Relaxed structures from a DFT study of these cases:
- N on O's site with added H near the interface of amorphous Al2O3 on amorphous InGa3Zn2O8
- N on O's site near the interface of amorphous Al2O3 on amorphous InGa3Zn2O8

They can include metastable forms and reference structures, such as a clean host or a free molecule. Learned potentials proposed many of the starting structures, and made any amorphous part.

A periodic cell (Al52Ga30In10NO157Zn20, charge +4, net moment 1 μB), relaxed in r2SCAN:
270
Lattice="11 0 0 0 11 0 0 0 25.3497" pbc="T T T"
Ga 8.488 4.062 0.102
In 2.554 3.596 0.234
Ga 5.294 5.048 0.287
Zn 3.784 0.798 0.782
O 7.574 9.07 0.9
O 9.065 5.599 0.987
Ga 3.067 7.145 1.023
Ga 9.407 9.123 1.019
Zn 8.123 1.121 1.113
O 5.852 3.261 1.106
O 3.631 5.388 1.115
O 6.216 6.557 1.078
O 1.358 7.831 1.147
O 9.009 2.86 1.442
Zn 0.005 2.631 1.454
In 0.062 6.141 1.468
O 3.077 2.386 1.813
Zn 1.27 10.392 1.823
O 9.386 10.785 1.858
O 3.173 10.48 2.016
O 6.658 0.732 2.323
O 9.76 7.887 2.349
O 4.151 7.817 2.397
O 0.695 1.178 2.574
O 0.163 4.25 2.577
Zn 8.327 6.524 2.606
Ga 5.948 2.399 2.715
Ga 5.646 6.85 2.863
In 7.177 9.846 3.057
Zn 9.205 3.678 3.208
Ga 3.836 9.422 3.285
Ga 2.324 1.81 3.392
Ga 10.197 0.358 3.485
O 0.839 6.621 3.506
O 7.079 7.807 3.471
O 0.435 9.856 3.672
O 5.706 5.28 3.771
Ga 10.838 8.096 3.828
O 7.268 2.942 3.923
O 4.568 2.471 3.985
Zn 4.115 4.345 4.132
Ga 1.011 4.875 4.131
O 8.768 5.339 4.131
O 5.36 9.963 4.187
O 9.739 1.968 4.351
O 1.699 3.089 4.541
O 8.587 10.725 4.551
O 2.887 0.524 4.673
O 3.145 8.75 4.885
Ga 7.891 1.55 5.044
O 2.751 5.332 4.978
Zn 1.736 9.992 5.179
In 7.115 4.644 5.275
Ga 4.519 1.176 5.362
O 9.941 8.022 5.392
O 0.111 4.798 5.83
Zn 9.685 6.156 5.78
Zn 3.055 7.033 5.812
Ga 5.089 9.017 5.793
O 6.282 0.971 5.898
Zn 10.33 3.01 5.904
O 5.024 7.245 6.195
O 8.34 2.927 6.35
In 9.009 9.611 6.392
In 2.215 3.851 6.458
O 5.263 4.266 6.598
O 6.943 9.122 6.617
O 3.531 2.11 6.781
O 0.78 10.245 6.811
O 8.008 5.807 6.857
O 4.585 10.279 7.113
Zn 1.825 0.807 7.178
O 0.772 2.483 7.241
Zn 6.683 7.236 7.228
O 1.701 7.378 7.247
Ga 6.448 10.758 7.521
O 8.313 0.196 7.703
N 4.877 4.85 7.686
O 3.502 5.057 7.747
Ga 0.683 8.733 7.928
O 9.843 8.546 8.017
In 7.94 2.223 8.249
Ga 4.246 1.812 8.438
O 5.998 1.373 8.608
Zn 8.472 5.335 8.707
Zn 2.788 6.729 8.661
O 3.01 0.46 8.819
Ga 0.177 2.671 8.994
O 9.545 3.481 9.039
O 4.125 8.018 9.044
Ga 4.026 9.84 9.005
O 7.389 7.277 9.145
O 10.988 0.888 9.359
O 7.146 3.953 9.488
Ga 5.416 4.445 9.578
Ga 9.085 7.986 9.571
O 5.864 9.977 9.551
O 1.022 9.1 9.728
O 4.189 3.061 9.798
O 1.414 3.803 9.772
O 9.739 6.28 9.934
Zn 1.588 10.973 10.14
Ga 9.638 0.15 10.347
In 5.788 7.934 10.309
O 8.167 1.302 10.42
Zn 6.299 0.576 10.539
O 1.981 6.532 10.486
O 4.996 5.867 10.602
O 9.125 9.412 10.753
Ga 2.707 3.09 10.922
In 0.249 5.263 10.863
O 3.198 9.788 10.941
In 8.579 3.26 11.067
Ga 1.935 8.392 11.266
O 2.21 1.435 11.451
Ga 3.446 5.997 11.566
O 10.529 3.343 11.755
O 10.673 0.058 11.943
O 5.286 1.062 12.076
O 3.145 4.313 12.213
Zn 3.677 0.05 12.347
O 8.19 4.807 12.311
O 6.189 7.832 12.297
Zn 7.703 6.582 12.62
O 3.18 7.5 12.563
O 0.529 8.236 12.601
Ga 9.966 9.368 12.586
Ga 1.004 0.999 12.821
O 0.424 5.42 12.967
O 8.592 8.252 13.2
Ga 6.299 1.613 13.523
O 6.165 3.514 13.537
Al 10.839 3.815 13.462
O 8.184 1.988 13.634
O 2.139 10.768 13.565
Zn 4.429 4.253 13.696
Ga 6.877 8.886 13.66
Al 0.66 6.902 13.836
O 0.86 2.427 13.934
Al 7.849 4.057 13.911
O 6.574 10.63 14.067
Al 3.559 7.418 14.302
O 9.882 10.303 14.323
O 4.672 6.066 14.438
O 9.508 3.942 14.607
O 7.599 5.752 14.712
O 2.09 6.526 14.848
Ga 9.244 0.994 14.855
O 10.439 7.268 15.017
O 3.496 9.056 15.002
O 6.28 7.968 15.168
O 5.555 1.641 15.32
O 3.402 3.698 15.323
Al 2.233 10.372 15.304
Al 10.185 9.018 15.539
Al 5.98 6.185 15.628
Al 8.903 6.6 15.734
Al 6.386 0.167 15.763
Al 1.216 2.352 15.781
Al 2.292 5.02 15.797
O 0.752 4.13 15.88
O 2.333 1.021 15.968
O 10.452 1.854 16.073
O 0.763 9.616 16.068
O 8.089 0.383 16.192
Al 4.805 3.02 16.214
O 8.691 8.373 16.21
Al 9.92 3.649 16.428
O 5.892 4.449 16.461
Al 4.21 9.084 16.647
O 5.765 9.87 16.715
Al 7.005 8.488 16.752
O 9.186 5.266 16.88
O 8.178 2.978 16.975
O 4.301 7.404 17.017
O 7.06 6.58 17.147
Al 7.479 4.593 17.327
O 2.992 10.137 17.325
O 2.595 5.279 17.503
Al 8.188 1.369 17.666
O 4.358 2.158 17.666
O 1.62 2.549 17.78
Al 1.213 9.585 17.84
Al 2.8 1.035 17.851
Al 3.049 6.882 18.124
O 1.627 7.913 18.227
O 6.665 0.76 18.349
O 10.442 3.491 18.329
Al 1.343 4.308 18.416
O 7.225 8.745 18.48
O 10.514 9.143 18.508
O 1.162 0.221 18.644
O 9.529 0.863 18.701
Al 0.114 1.811 18.662
O 0.318 5.712 18.779
Al 7.524 7.021 18.905
O 7.753 4.756 19.08
Al 9.654 5.069 19.137
Al 10.986 7.455 19.097
Al 5.221 1.656 19.154
O 9.219 6.872 19.222
Al 6.59 10.192 19.383
Al 9.637 10.265 19.543
O 3.61 0.849 19.572
O 3.656 6.809 19.761
O 5.044 9.328 19.785
O 6.169 6.5 19.901
O 6.03 3.006 20.1
O 2.201 4.236 20.053
O 0.751 1.916 20.362
Al 6.372 4.796 20.392
O 8.091 10.085 20.395
Al 1.261 0.188 20.627
O 5.85 0.525 20.613
Al 5.105 7.763 20.664
O 2.383 9.791 20.749
Al 4.078 10.497 20.715
Al 3.17 5.53 20.822
O 0.426 7.493 20.814
O 9.951 4.754 20.918
O 10.689 10.442 20.925
Al 1.645 3.073 21.281
Al 6.628 1.896 21.397
O 4.693 4.853 21.46
Al 1.988 8.138 21.621
Al 0.338 5.834 21.702
O 6.445 8.172 21.846
O 8.332 2.18 21.896
O 7.371 4.904 21.922
O 2.098 6.25 21.982
O 3.848 8.079 21.979
Al 7.703 9.324 21.956
O 3.165 2.538 22.073
Al 8.883 3.929 22.066
O 1.425 0.585 22.539
O 0.847 4.035 22.467
Al 4.466 3.571 22.637
O 9.254 8.797 22.596
Al 10.66 9.911 22.589
O 4.276 10.833 22.57
O 5.813 2.461 22.84
Al 3.067 1.024 23.012
O 1.03 8.847 23.041
O 7.266 10.785 22.99
O 10.521 6.114 23.263
Al 8.518 1.082 23.354
Al 6.837 5.807 23.353
O 10.085 0.321 23.608
Al 4.38 7.85 23.611
Al 9.52 7.444 23.712
O 9.37 3.893 23.781
Al 5.633 10.622 23.767
Al 0.089 4.314 24.006
O 5.277 6.365 23.963
O 7.841 7.054 24.127
Al 0.786 0.907 24.294
O 4.332 3.743 24.399
O 5.548 8.968 24.42
O 2.609 1.411 24.636
O 6.86 4.435 24.57
O 7.745 1.86 24.719
Al 6.021 2.531 24.716
O 3.001 7.989 24.692
Al 1.237 8.662 24.827
O 5.301 0.87 24.948
O 0.391 2.576 24.901
O 10.327 8.309 25.014
O 1.064 5.048 25.284
Al 6.708 7.878 25.288
O 0.986 10.392 25.29

A periodic cell (Al52Ga30In10NO157Zn20, charge +5), relaxed in r2SCAN:
270
Lattice="11 0 0 0 11 0 0 0 25.3497" pbc="T T T"
Ga 8.516 3.983 0.089
In 2.525 3.604 0.206
Ga 5.309 5 0.352
Zn 3.78 0.856 0.795
O 9.08 5.539 0.949
O 7.546 8.986 0.943
Ga 3.047 7.132 1.005
Ga 9.379 9.08 1.014
Zn 8.17 1.071 1.105
O 5.855 3.208 1.133
O 3.647 5.395 1.202
O 6.268 6.479 1.165
O 1.365 7.883 1.165
Zn 0.058 2.606 1.494
O 9.047 2.805 1.451
In 0.044 6.147 1.45
O 3.093 2.459 1.809
Zn 1.245 10.343 1.825
O 9.439 10.743 1.829
O 6.72 0.647 2.312
O 9.705 7.826 2.341
O 4.191 7.907 2.3
O 3.121 10.769 2.32
Zn 8.222 6.49 2.493
O 0.72 1.149 2.618
O 0.155 4.253 2.572
Ga 5.946 2.273 2.71
Ga 5.552 6.779 2.905
In 7.168 9.767 3.085
Zn 9.225 3.667 3.185
Ga 3.848 9.422 3.292
Ga 2.452 1.607 3.369
Ga 10.2 0.333 3.48
O 0.861 6.631 3.466
O 6.984 7.737 3.539
O 0.418 9.801 3.654
Zn 3.867 4.131 3.828
O 5.491 5.188 3.811
Ga 10.789 8.052 3.808
O 4.533 2.179 3.929
O 7.221 2.9 3.924
Ga 1.048 4.895 4.085
O 8.708 5.329 4.054
O 5.34 10.01 4.23
O 9.733 1.953 4.344
O 2.008 3.169 4.317
O 8.605 10.691 4.544
O 3.164 8.713 4.867
O 2.719 0.553 5.038
Ga 7.893 1.525 5.038
O 2.764 5.354 5.022
In 7.071 4.641 5.172
Zn 1.677 9.836 5.184
O 9.915 7.973 5.381
Ga 4.546 1.053 5.453
O 0.101 4.733 5.734
Zn 9.65 6.101 5.716
Zn 3.087 7.025 5.835
Ga 5.145 8.995 5.809
Zn 10.27 2.997 5.923
O 6.341 0.943 5.955
O 5.054 7.23 6.244
In 2.243 3.799 6.35
O 8.32 2.906 6.351
In 9.083 9.624 6.404
O 6.988 9.119 6.613
O 5.197 4.417 6.742
O 3.713 2.273 6.788
O 7.977 5.737 6.809
O 0.648 10.193 6.771
Zn 1.849 0.757 6.973
O 4.616 10.295 7.08
O 0.815 2.457 7.161
Zn 6.766 7.245 7.217
O 1.712 7.386 7.251
Ga 6.492 10.728 7.57
O 8.359 0.155 7.787
N 4.77 4.868 7.787
O 3.5 5.075 7.844
Ga 0.645 8.715 7.93
O 9.819 8.465 8.011
In 7.946 2.199 8.26
Ga 4.252 1.815 8.46
O 6.004 1.369 8.637
O 2.983 0.461 8.705
Zn 8.486 5.298 8.683
Zn 2.699 6.828 8.751
Ga 0.206 2.66 8.926
O 9.561 3.457 9.018
O 4.138 8.025 9.018
Ga 4.02 9.851 8.988
O 7.38 7.234 9.145
O 10.986 0.888 9.31
O 7.16 3.94 9.509
O 5.874 9.976 9.518
Ga 9.074 7.948 9.583
O 1.412 3.812 9.732
O 1.033 9.098 9.713
O 4.194 3.082 9.817
Ga 5.472 4.418 9.81
O 9.745 6.246 9.912
Zn 1.588 10.993 10.073
Ga 9.632 0.123 10.278
In 5.79 7.942 10.301
O 8.176 1.293 10.418
Zn 6.312 0.564 10.547
O 1.964 6.548 10.54
O 4.975 5.896 10.667
O 9.119 9.396 10.728
Ga 2.677 3.111 10.919
In 0.239 5.251 10.883
O 3.203 9.818 10.899
In 8.636 3.217 11.102
Ga 1.927 8.438 11.297
O 2.201 1.44 11.408
Ga 3.421 6.026 11.637
O 10.575 3.357 11.791
O 10.659 0.06 11.893
O 5.282 1.071 12.06
O 3.133 4.317 12.218
Zn 3.668 0.074 12.331
O 8.187 4.813 12.276
O 6.205 7.854 12.28
Zn 7.72 6.597 12.619
O 3.18 7.557 12.589
O 0.523 8.264 12.607
Ga 9.957 9.393 12.576
Ga 0.983 1.003 12.778
O 0.432 5.445 12.982
O 8.595 8.272 13.197
Ga 6.298 1.624 13.509
O 6.164 3.528 13.495
Al 10.881 3.837 13.521
O 2.125 10.77 13.525
O 8.185 1.998 13.592
Zn 4.429 4.254 13.708
Ga 6.877 8.903 13.653
Al 0.662 6.93 13.847
O 0.868 2.402 13.924
Al 7.846 4.077 13.885
O 6.569 10.647 14.055
Al 3.566 7.449 14.335
O 9.889 10.33 14.309
O 4.672 6.08 14.415
O 9.49 3.94 14.598
O 7.602 5.774 14.688
Ga 9.241 1.018 14.841
O 2.094 6.55 14.854
O 10.437 7.291 15.022
O 3.492 9.096 15.009
O 6.27 7.982 15.156
O 5.557 1.664 15.306
O 3.405 3.712 15.324
Al 2.216 10.39 15.27
Al 10.179 9.044 15.534
Al 5.984 6.196 15.607
Al 8.898 6.623 15.733
Al 6.38 0.185 15.751
Al 1.218 2.351 15.772
O 0.743 4.136 15.789
Al 2.284 5.03 15.786
O 2.341 1.022 15.958
O 10.449 1.867 16.067
O 0.763 9.636 16.062
O 8.082 0.408 16.178
Al 4.806 3.032 16.216
O 8.679 8.4 16.196
Al 9.91 3.659 16.418
O 5.897 4.462 16.442
Al 6.995 8.506 16.743
Al 4.198 9.115 16.66
O 5.76 9.89 16.707
O 9.187 5.281 16.869
O 8.178 2.993 16.977
O 4.277 7.423 16.991
O 7.058 6.595 17.134
Al 7.477 4.607 17.323
O 2.992 10.155 17.364
O 2.569 5.29 17.492
Al 8.183 1.383 17.662
O 4.361 2.168 17.667
O 1.619 2.568 17.756
Al 1.213 9.603 17.838
Al 2.801 1.043 17.85
Al 3.039 6.893 18.115
O 1.618 7.925 18.226
O 10.451 3.515 18.312
O 6.664 0.777 18.355
Al 1.356 4.316 18.441
O 7.218 8.758 18.473
O 10.511 9.165 18.506
O 1.156 0.243 18.643
O 9.525 0.883 18.699
Al 0.112 1.828 18.652
O 0.335 5.719 18.834
Al 7.525 7.037 18.895
O 7.75 4.769 19.078
Al 9.655 5.081 19.132
Al 10.983 7.475 19.098
Al 5.218 1.675 19.162
O 9.222 6.883 19.198
Al 6.589 10.206 19.382
Al 9.635 10.285 19.543
O 3.604 0.873 19.583
O 3.673 6.81 19.744
O 5.044 9.341 19.787
O 6.189 6.523 19.922
O 6.018 3.027 20.123
O 2.241 4.231 20.054
O 0.755 1.942 20.353
Al 6.383 4.815 20.406
O 8.089 10.09 20.397
Al 1.262 0.21 20.62
O 5.847 0.539 20.619
Al 5.106 7.778 20.667
Al 4.08 10.513 20.714
Al 3.182 5.545 20.823
O 0.4 7.534 20.821
O 2.384 9.809 20.755
O 9.942 4.76 20.914
O 10.685 10.473 20.928
Al 1.659 3.083 21.286
Al 6.617 1.907 21.411
O 4.704 4.893 21.504
Al 1.979 8.154 21.617
Al 0.327 5.854 21.671
O 8.326 2.181 21.9
O 7.375 4.902 21.945
O 6.419 8.206 21.878
O 2.081 6.268 21.951
O 3.841 8.069 21.982
Al 7.696 9.339 21.962
O 3.177 2.556 22.087
Al 8.89 3.924 22.062
O 1.431 0.614 22.538
O 0.857 4.053 22.461
O 9.248 8.814 22.607
Al 10.658 9.924 22.584
O 4.283 10.834 22.579
Al 4.471 3.59 22.658
O 5.807 2.462 22.866
Al 3.078 1.032 23.006
O 1.028 8.866 23.04
O 7.27 10.797 23.007
O 10.518 6.12 23.247
Al 8.53 1.087 23.354
Al 6.854 5.781 23.394
O 10.101 0.332 23.626
Al 4.392 7.865 23.61
Al 9.518 7.45 23.706
O 9.395 3.873 23.77
Al 5.636 10.621 23.78
Al 0.095 4.373 23.99
O 5.338 6.425 24.069
O 7.854 7.041 24.148
Al 0.805 0.924 24.296
O 4.326 3.787 24.421
O 5.533 8.982 24.456
O 2.632 1.412 24.635
O 6.862 4.403 24.599
O 7.768 1.865 24.731
Al 6.038 2.517 24.731
O 2.99 7.962 24.677
Al 1.24 8.67 24.817
O 0.438 2.605 24.928
O 5.311 0.861 24.979
O 10.336 8.3 25.018
O 1.089 5.109 25.264
Al 6.658 7.814 25.292
O 1.047 10.402 25.294

A periodic cell (Al52Ga30HIn10NO157Zn20, charge +6), relaxed in r2SCAN:
271
Lattice="11 0 0 0 11 0 0 0 25.3497" pbc="T T T"
Ga 8.505 3.999 0.065
In 2.526 3.51 0.172
Ga 5.315 5.017 0.317
Zn 3.818 0.76 0.789
O 7.61 9.004 0.888
O 9.056 5.548 0.956
Ga 9.433 9.07 1.014
Zn 8.144 1.086 1.114
O 5.876 3.254 1.115
O 6.231 6.526 1.114
Ga 3.111 7.087 1.112
O 1.41 7.786 1.234
In 0.039 6.181 1.29
O 9.046 2.831 1.445
O 3.696 5.299 1.383
Zn 0.022 2.689 1.452
O 3.09 2.389 1.802
Zn 1.268 10.378 1.838
O 9.363 10.719 1.892
O 3.174 10.428 1.985
O 6.665 0.714 2.328
O 9.86 7.815 2.336
O 0.674 1.187 2.521
O 0.215 4.41 2.501
O 4.165 7.797 2.479
Zn 8.385 6.483 2.579
Ga 5.95 2.369 2.712
Ga 5.735 6.921 2.881
In 7.222 9.838 3.062
Zn 9.197 3.661 3.185
Ga 3.839 9.443 3.308
Ga 2.294 1.815 3.351
Ga 10.199 0.382 3.484
Zn 4.013 4.52 3.482
O 7.213 7.798 3.466
O 0.452 9.905 3.721
O 4.564 2.64 3.93
O 7.268 2.954 3.908
O 0.977 6.789 3.901
Ga 10.797 8.163 3.871
O 5.623 5.497 4.042
Ga 0.976 4.884 4.108
O 8.827 5.318 4.117
O 5.408 9.81 4.178
O 9.727 1.996 4.338
O 1.518 3.009 4.493
O 2.998 0.546 4.567
O 8.59 10.759 4.556
O 2.79 5.225 4.85
O 3.156 8.778 4.966
Ga 7.885 1.554 5.052
Zn 1.799 10.161 5.233
Ga 4.516 1.368 5.317
In 7.191 4.624 5.252
Zn 2.315 7.068 5.385
O 9.808 8.032 5.376
H 5.166 6.578 5.471
O 6.241 0.97 5.832
O 0.121 4.799 5.825
Zn 9.716 6.164 5.811
Ga 5.01 8.995 5.821
Zn 10.326 3.021 5.9
In 2.249 3.752 6.307
O 5.139 7.172 6.254
O 8.311 2.924 6.368
In 8.997 9.661 6.388
O 6.909 9.139 6.611
O 3.687 2.281 6.75
O 0.594 10.136 6.732
O 5.224 4.408 6.751
O 8.033 5.755 6.888
O 4.555 10.238 7.137
O 1.554 7.292 7.195
O 0.764 2.52 7.272
Zn 6.912 7.311 7.256
Ga 6.401 10.786 7.482
Zn 1.272 0.67 7.576
O 8.274 0.232 7.661
N 4.74 4.837 7.777
O 3.474 5.058 7.77
Ga 0.556 8.643 7.907
O 9.725 8.516 8.02
In 7.913 2.236 8.305
Ga 4.172 1.765 8.422
O 5.946 1.357 8.588
Zn 2.654 6.793 8.651
O 2.901 0.447 8.762
Zn 8.451 5.278 8.806
Ga 0.148 2.769 9.031
O 4.077 7.989 8.982
Ga 3.965 9.822 8.989
O 9.497 3.486 9.122
O 7.345 7.237 9.204
O 0.004 0.912 9.277
O 7.113 3.897 9.59
Ga 9.033 7.968 9.609
O 5.798 9.956 9.561
O 1.028 9.083 9.654
O 4.127 3.056 9.769
O 1.39 3.84 9.837
Ga 5.415 4.379 9.798
O 9.745 6.297 9.928
Zn 1.573 10.942 10.245
Ga 9.651 0.125 10.288
In 5.706 7.932 10.313
O 8.172 1.254 10.362
Zn 6.287 0.538 10.528
O 1.921 6.522 10.489
O 4.945 5.874 10.646
O 9.115 9.417 10.739
In 0.159 5.248 10.948
O 3.169 9.777 10.923
Ga 2.679 3.086 10.958
In 8.554 3.096 11.311
Ga 1.896 8.373 11.256
O 2.224 1.423 11.466
Ga 3.371 5.982 11.58
O 10.783 -0.001 11.822
O 10.533 3.328 11.834
O 5.287 1.109 12.043
O 3.175 4.294 12.238
Zn 3.715 0.041 12.349
O 8.236 4.908 12.264
O 6.17 7.878 12.288
Zn 7.73 6.689 12.534
O 3.157 7.512 12.538
O 0.496 8.213 12.58
Ga 9.965 9.383 12.566
Ga 1.024 0.945 12.837
O 0.395 5.407 13.027
O 8.564 8.328 13.197
O 8.249 1.753 13.335
Ga 6.348 1.615 13.487
O 6.266 3.539 13.483
Al 10.856 3.795 13.576
O 2.18 10.726 13.555
Zn 4.509 4.283 13.704
Ga 6.834 8.919 13.672
O 0.826 2.338 13.949
Al 7.815 4.324 13.9
Al 0.631 6.909 13.858
O 6.46 10.649 14.067
Al 3.547 7.419 14.269
O 9.962 10.339 14.27
O 4.7 6.107 14.419
O 9.385 3.828 14.581
O 7.587 5.891 14.723
Ga 9.242 1.01 14.775
O 2.086 6.532 14.831
O 10.414 7.298 15.029
O 3.52 9.036 14.994
O 6.264 8.049 15.215
O 5.596 1.726 15.289
O 3.441 3.732 15.296
Al 2.269 10.356 15.307
Al 10.209 9.06 15.514
O 0.712 4.107 15.705
Al 2.268 5.002 15.746
Al 5.91 6.291 15.715
Al 6.347 0.217 15.755
Al 1.191 2.309 15.784
Al 8.866 6.682 15.801
O 2.353 1.012 15.957
O 8.069 0.43 16.121
O 10.42 1.841 16.073
O 0.787 9.62 16.059
Al 4.822 3.066 16.218
O 8.709 8.478 16.212
Al 9.874 3.627 16.416
O 5.896 4.514 16.476
Al 4.253 9.06 16.624
O 9.197 5.268 16.845
Al 7.041 8.589 16.768
O 5.762 9.931 16.753
O 8.168 2.989 17
O 4.362 7.356 16.988
O 7.13 6.644 17.144
Al 7.49 4.612 17.329
O 3.02 10.111 17.302
O 2.553 5.271 17.456
Al 8.21 1.362 17.639
O 4.382 2.165 17.65
O 1.619 2.559 17.73
Al 2.828 1.028 17.829
Al 1.24 9.574 17.827
Al 3.073 6.856 18.098
O 1.657 7.896 18.209
O 10.464 3.502 18.302
O 6.702 0.775 18.367
Al 1.368 4.298 18.439
O 7.266 8.79 18.498
O 10.551 9.145 18.516
O 1.198 0.221 18.621
Al 0.126 1.804 18.64
O 9.55 0.848 18.68
O 0.362 5.698 18.869
Al 7.557 7.061 18.908
Al 5.244 1.67 19.145
O 7.773 4.767 19.078
Al 9.67 5.067 19.137
Al 0.019 7.461 19.101
O 9.254 6.876 19.189
Al 6.619 10.22 19.416
Al 9.652 10.257 19.545
O 3.636 0.847 19.554
O 3.696 6.794 19.733
O 5.087 9.327 19.821
O 6.21 6.52 19.908
O 2.284 4.196 20.03
O 6.031 3.024 20.109
O 0.785 1.909 20.338
Al 6.404 4.809 20.387
O 8.117 10.087 20.432
Al 1.286 0.176 20.592
O 5.861 0.541 20.626
Al 5.136 7.76 20.687
Al 4.107 10.507 20.712
Al 3.204 5.525 20.804
O 0.422 7.531 20.828
O 2.415 9.788 20.755
O 9.949 4.748 20.913
O 10.715 10.444 20.921
Al 1.687 3.057 21.26
Al 6.627 1.917 21.405
O 4.718 4.874 21.494
Al 0.345 5.835 21.647
Al 2.006 8.13 21.623
O 8.334 2.171 21.905
O 7.389 4.891 21.926
O 2.1 6.24 21.931
O 6.476 8.15 21.892
O 3.865 8.042 22.003
Al 7.734 9.314 21.987
O 3.179 2.52 22.101
Al 8.899 3.912 22.059
O 0.87 4.025 22.422
O 1.425 0.554 22.552
O 9.298 8.818 22.642
Al 10.722 9.925 22.588
O 4.296 10.816 22.58
Al 4.468 3.58 22.652
O 5.815 2.469 22.863
Al 3.071 0.99 23.01
O 7.285 10.771 23.023
O 1.073 8.829 23.072
O 10.549 6.093 23.235
Al 8.536 1.069 23.353
Al 6.854 5.793 23.35
O 10.107 0.32 23.63
Al 4.39 7.833 23.639
Al 9.551 7.423 23.692
O 9.412 3.869 23.769
Al 5.649 10.608 23.779
Al 0.125 4.345 23.949
O 5.325 6.379 24.043
O 7.877 7.024 24.124
Al 0.796 0.88 24.311
O 4.311 3.794 24.421
O 5.544 8.963 24.45
O 2.63 1.35 24.649
O 6.866 4.407 24.566
O 7.785 1.868 24.732
Al 6.056 2.52 24.717
O 3.022 7.885 24.755
O 0.454 2.586 24.906
Al 1.282 8.615 24.856
O 5.334 0.867 24.964
O 10.387 8.166 25.067
O 1.148 5.066 25.209
Al 6.713 7.833 25.266
O 0.966 10.341 25.311
